{"compound": "reaction Ru(acac)2(CO)2* → Ru(CH3C(O)CHC(CH2)O)(acac)(CO)2* + H* on Ru(0001) precovered with 1.3 acac per nm²", "system": "1.59 nm² cell, acac: acetylacetonate", "method": "rev-vdW-DF2", "remark": "the barrier may be too high, as the path starts above the reactants' lowest state", "carbon-hydrogen distance in the activated complex (bond being broken) [Å]": 1.50, "ν‡ (magnitude of the imaginary frequency, fixed slab) [cm-1]": 808, "Q_ads^TS (Bader, net) [e]": -1.07, "zero-point energy correction to the forward activation energy [eV]": -0.11}
{"compound": "the reaction CH3CH2CH3* → CH3CH2CH2* + H* on Mo(111)", "method": "rev-vdW-DF2", "carbon-hydrogen distance in the activated complex (bond being broken) [Å]": 1.50, "ν‡ (magnitude of the imaginary frequency, fixed slab) [cm-1]": 841, "Q_ads^TS (Bader, net) [e]": -0.31, "zero-point energy correction to the forward activation energy [eV]": -0.17}
{"compound": "reaction RhCp(CO)2* + O* → Rh(cyclo[CCHCHCHCH])(CO)2* + OH* on Rh(111) precovered with 10.2 O per nm²", "system": "1.57 nm² surface supercell", "method": "rev-vdW-DF2", "carbon-hydrogen distance in the activated complex (bond being broken) [Å]": 1.35, "length of the forming H-O bond in the transition state [Å]": 1.23, "ν‡ (magnitude of the imaginary frequency, fixed slab) [cm-1]": 1194, "Q_ads^TS (Bader, net) [e]": -0.27, "zero-point energy correction to the forward activation energy [eV]": -0.16}